{"compound": "Ru", "space_group": "No. 194", "system": "freestanding 0.27 nm thick membrane with (11-20) surface orientation, made, thickness 2 ML, temperature 300 K, current direction [0001], resolved by atomic-sphere weights", "method": "r²SCAN", "remark": "magnetic here, unlike the bulk, perhaps spuriously; functionals differ widely on its moments", "proportion of the total ballistic conductance G_bal in atomic plane 1, counting from the top [%]": 45.0, "proportion of the total ballistic conductance G_bal in atomic plane 2, counting from the top [%]": 55.0}